At the RPBE//r²SCAN+rVV10 level, the etch step *RuCl + *Cl → RuCl2(g) (the Ru is an adatom, and takes Cl from the terrace) on RuAl(110) with 4.0 Cl per nm² on the terrace (in-plane supercell area: 1.00 nm2) (remark: not checked against measurements; its electronic state is in doubt; r2SCAN+rVV10's magnetism here may be an artefact; the open-shell product is less sure) shows an overall barrier (largest rise from any state to a later one, desorption included) of 3.49 eV.
At the r2SCAN meta-GGA level, an O atom (bonded to 3 In and 1 Ga; 3.33 Å from the defect) at an O vacancy holding one H (charge -1; as H on metal; the missing O was bonded to 4 In; nearest metals In at 2.0 Å, In at 2.3 Å, In at 2.3 Å, In at 2.3 Å and In at 3.6 Å) in amorphous In-Ga-O with In:Ga = 3:1 (remark: not checked against measurements; a learned potential made the glass; it may ionize in a larger cell; metals trap two of the electrons, and in HSE06 such forms are almost never as stable as charge +1; without the cell's charged background, about 0.2 eV higher per unit of positive charge; with the core hole its sign may differ) shows an initial-state O 1s binding-energy shift (relative to its element's mean in the defect-free film) of 0.16 eV and an initial-state O 1s binding-energy shift (relative to the same atom without the defect) of -0.07 eV.